Simulation summary

Ge3Te2Se in P3m1, No. 156 by HSE06 with spin-orbit coupling where it matters, over all directions => electron effective mass 0.19 electron masses